Simulation summary

TiVAs (P4/nmm), (100) surface, 8.9 Å film | DFT (r2SCAN) | electronic density of states near the Fermi level (within about 0.2 eV) 0.719 states/eV per atom